DFT results

When an O atom (bonded to 3 In and 1 Zn at 1.94 to 2.28 Å) in amorphous In-Ga-Zn oxide (In:Ga:Zn = 4:2:3) (defect-free, quenched sample 4) is calculated with r2SCAN with semicore states (remark: such values missed their lab check; a learned potential made the glass), the nuclear quadrupole coupling constant C_Q of ¹⁷O is 1.75 MHz.
When an O atom (bonded to 2 In and 1 Ga; 2.67 Å from the defect) at interstitial H (charge -1; as a hydroxyl; nearest metals Ga at 2.3 Å, Ga at 2.8 Å, In at 3.3 Å, In at 3.3 Å and In at 3.6 Å) in a-InGaZnO4 model prepared by cooling at 270 K/ps is calculated with r2SCAN (remark: such values missed their lab check; a learned potential made the glass; metals trap two of the electrons, and in HSE06 such forms are almost never as stable as charge +1), the nuclear quadrupole coupling constant C_Q of ¹⁷O is 2.69 MHz and the EFG asymmetry parameter η is 0.59.
When the reaction cyclo[C(CH2CH3)(O)CHCCHCHCH]* → CH3CH2C(O)CHCCHCHCH* on Ru(0001) is calculated with r2SCAN+rVV10//rev-vdW-DF2 (remark: not checked against measurements), the reaction energy for separately adsorbed reactants and products is -0.82 eV.
We ran optB88-vdW//rev-vdW-DF2 on the reaction Mo(N(CH3)2)2* → Mo(N(CH3)2)* + N(CH3)2* on Si-terminated hexagonal MoSi2(10-11) (remark: the same calculation in rev-vdW-DF2 missed its lab check; only an estimate, as no saddle converged) and found that its forward activation barrier from the adsorbed reactant is 0.41 eV.
We ran LAK ΔSCF on r2SCAN geometries on an O atom (of a hydroxyl; neighbours Ga at 1.90 Å (which has 5 O), Ga at 2.01 Å (6 O); H at 0.969 Å; 0.97 Å from the defect) at interstitial H (charge +1; as a hydroxyl; nearest metals Ga at 2.3 Å, Ga at 2.6 Å, Ga at 2.7 Å, Ga at 2.8 Å and Ga at 2.9 Å) in a-Ga2O3 (remark: a learned potential made the glass; includes a lasting rearrangement of the glass; without the cell's charged background, about 0.2 eV higher per unit of positive charge) and found that its E_B(O 1s) − ⟨E_B(O 1s, defect-free film)⟩ is 1.51 eV.
We ran transition-state theory on rev-vdW-DF2//r2SCAN+rVV10 on the reaction BuPO3H2 → C4H10O3P* + H* (by C-H scission; BuPO3H2 = butylphosphonic acid) on bare C54-TiSi2(001) (1.57 nm² cell, gas at 10 Pa) (remark: this method missed its lab check on sticking probabilities; assumes that the H is carried off; other bonds change too; the slab has a lower form; with estimated vibrations) and found that its log10 of the net turnover frequency in s⁻¹ at 150 °C, neglecting competing reactions is -1.0, its log10 of the net turnover frequency in s⁻¹ at 250 °C, neglecting competing reactions is 1.8, its log10 of the net turnover frequency in s⁻¹ at 350 °C, neglecting competing reactions is 3.6 and its log10 of the net turnover frequency in s⁻¹ at 450 °C, neglecting competing reactions is 4.1.
We ran r2SCAN on C (space group Fd-3m) (in hydrostatic tension) and found that its volumetric strain at 0.8% mean normal strain is 2.4 %, its volumetric strain at 2% mean normal strain is 6.1 %, its volumetric strain at 4% mean normal strain is 12.5 %, its volumetric strain at 6% mean normal strain is 19.1 %, its volumetric strain at 8% mean normal strain is 26.0 % and its volumetric strain at 10% mean normal strain is 33.1 %.
When the gas-phase protolysis Ru(C2H5)Cp(CO)2 + HI → RuCpI(CO)2 + C2H6 is calculated with PBE0-D3(BJ)//ωB97X-D3(BJ) (remark: the same calculation in ωB97M-V missed its lab check on transition metals' reaction enthalpies), the molar reaction enthalpy Δ_rH at T = 298 K is -144.8 kJ mol⁻¹.